{"compound": "gas-phase reaction NHCHCHNH → NHCHCNH + H", "method": "rev-vdW-DF2//PBE0-D3(BJ)", "remark": "not checked against measurements", "ΔH_rxn at 298 K [kJ/mol]": 372.9}
{"compound": "monolayer of SnSe isostructural with SnS", "system": "at -2% biaxial strain, in a form with no polar shift, on the polar form's lattice", "method": "HSE06 on r2SCAN+rVV10 geometries", "remark": "not checked against measurements", "relative energy E_rel with the polar configuration as reference [meV per 4-atom cell]": 33.34}
{"compound": "fcc nickel hydride", "system": "r2SCAN structure", "method": "PBEsol + Boltzmann transport with a constant mean free path", "remark": "not checked against measurements", "orbital MR (B ⊥ I, Bλ = 100 T nm, three-axis average) [%]": 0.060, "orbital MR (B ⊥ I, Bλ = 1000 T nm, three-axis average) [%]": 3.5, "ordinary (orbital) longitudinal magnetoresistance averaged over three axes at a field–mean-free-path product of 100 T nm [%]": 0.087, "ordinary (orbital) longitudinal magnetoresistance averaged over three axes at a field–mean-free-path product of 1000 T nm [%]": 7.6}
{"compound": "CsCl-type ZnRh", "system": "(111) top surface, current in that plane and perpendicular to [10-1], single crystal with fully diffuse surfaces", "method": "r2SCAN + a Boltzmann size-effect model", "remark": "not checked against measurements; its bulk resistivity comes from a calculation that missed its lab check", "ρ(295 K) of a square wire, w = h = 5 nm [micro-ohm cm]": 17.6, "ρ(295 K) of a square wire, w = h = 10 nm [micro-ohm cm]": 11.2, "ρ(295 K) of a square wire, w = h = 20 nm [micro-ohm cm]": 7.78}
{"compound": "4H-silicon carbide", "space_group": "No. 186", "system": "Ge on the C site, 4H polytype, hexagonal (h) C site, neutral, 1e20 defects/cm³, averaged over directions", "method": "PBEsol (partly with r2SCAN force constants) + T-matrix and Boltzmann transport", "remark": "the same calculation in r2SCAN missed its lab check", "lattice thermal conductivity (T = 300 K, boundary mean free path Λ_b = 20 nm) [W/m-K]": 24.1, "lattice thermal conductivity (T = 300 K, boundary mean free path Λ_b = 100 nm) [W/m-K]": 49.8, "lattice thermal conductivity (T = 300 K, boundary mean free path Λ_b = 1000 nm) [W/m-K]": 84.7}
{"compound": "clean Cu(111) single-crystal surface", "system": "ordered monolayer of the alkyne C6H10 (R-C≡CH → RCC* + ½ H2, R = butyl)", "method": "optB88-vdW on rev-vdW-DF2 geometries", "remark": "this kind of calculation missed its lab check", "most favourable monolayer density in terms of energy per molecule (of 3.64, 4.55 and 5.21) [molecules/nm²]": 3.64}
{"compound": "P in place of one N atom 4.8 Å below the N-terminated ε-TaN(10-11) surface", "method": "rev-vdW-DF2", "P height above the topmost atoms of the clean surface [Å]": -4.78, "P offset from the lattice site [Å]": 0.11, "shortest P–Ta distance [Å]": 2.25, "Bader net atomic charge Q(P) [e]": -1.16, "maximum host-atom displacement [Å]": 0.29}
{"compound": "electron-induced dipolar dissociation of gaseous WF4Cl2 into F⁻ and WF3Cl2⁺", "method": "ωB97M-V//ωB97X-D3(BJ)", "remark": "not checked against measurements", "thermochemical threshold at 0 K [eV]": 9.80}